formula; case; theory; remark; substrate workfunction (WF) before SAM deposition [eV]
clean iridium (111) surface; ordered monolayer of the sulfonic acid C18H38O3S (R-SO3H → RSO3* + ½ H2, R = octadecyl), molecules packed at 4.49 per nm², 2 to a cell; r2SCAN+rVV10 on rev-vdW-DF2 geometries; not checked against measurements; 5.64
clean copper (100) surface; ordered monolayer of the amine C6H7N (R-NH2 → RNH2*, R = phenyl), molecules packed at 3.94 per nm², 2 to a cell; r2SCAN+rVV10 on rev-vdW-DF2 geometries; not checked against measurements; 4.66
clean rhenium (0001) surface; ordered monolayer of the phosphonic acid C6H7O3P (R-PO(OH)2 → RPO3H* + ½ H2, R = phenyl), molecules packed at 5.08 per nm², 2 to a cell; optB88-vdW on rev-vdW-DF2 geometries; "not checked against measurements; noisy by about 0.05 eV"; 5.27
bare Al(111); ordered monolayer of the sulfonic acid C10H5F17O3S (R-SO3H → RSO3* + ½ H2, R = 1H,1H,2H,2H-perfluorodecyl), 3.63 molecules per nm², 1 per cell; r2SCAN+rVV10 on rev-vdW-DF2 geometries; not checked against measurements; 4.17